At the HSE06-D3(BJ)//r2SCAN+rVV10 level, the reaction Co* + 2 Cl* + Hacac(g) → Co vacancy + CoCl(acac)(g) + HCl(g) at a top Co atom (originally bonded to 5 Cl) on CoCl2(10-14) (1.49 nm² cell) (remark: r2SCAN+rVV10 missed its lab check on which materials etch) shows a total reaction energy per atom removed of 2.72 eV.

At the ωB97M-V//ωB97X-D3(BJ) level, the gas-phase dissociative ionization e⁻ + BH(OiPr) → B(OiPr) + H⁺ + 2 e⁻ (remark: not checked against measurements) shows a 0 K thermochemical limit for the reaction of 15.68 eV.

At the harmonic transition-state theory on RPBE//rev-vdW-DF2 level, the conversion of adsorbed CH2C(O)CHC(CH)O and adsorbed oxygen into adsorbed CH2C(O)CHC(C)O and adsorbed OH on Co(0001) shows a log10 of the forward rate constant in site⁻¹ s⁻¹ at 200 °C and unit coverages of -1.6, a log10 of the forward rate constant in site⁻¹ s⁻¹ at 300 °C and unit coverages of 0.9, a log10 of the forward rate constant in site⁻¹ s⁻¹ at 400 °C and unit coverages of 2.8 and a common logarithm of the rate constant of the back reaction in s⁻¹ per site, at 300 °C and unit coverages of 4.2.

At the transition-state theory on rev-vdW-DF2//r2SCAN+rVV10 level, the reaction Si(nBu)(OH)3 → Si(nBu)(OH)2* + OH* (Si(nBu)(OH)3 = butyltrihydroxysilane) on non-crystalline HfO2 with 6.7 surface OH groups per square nanometer (at a gas pressure of 10 Pa, in a 1.19 nm² simulation cell) (remark: this method missed its lab check on sticking probabilities; one patch of a glass that a learned potential made; other bonds change too; the product can fall back, so it assumes a further step that takes 1 s; with estimated vibrations) shows a common logarithm of the net per-site reaction rate in s⁻¹ at 150 °C, competition from other reactions ignored of -8.3, a common logarithm of the net per-site reaction rate in s⁻¹ at 250 °C, competition from other reactions ignored of -8.0, a common logarithm of the net per-site reaction rate in s⁻¹ at 350 °C, competition from other reactions ignored of -9.3 and a common logarithm of the net per-site reaction rate in s⁻¹ at 450 °C, competition from other reactions ignored of -10.3.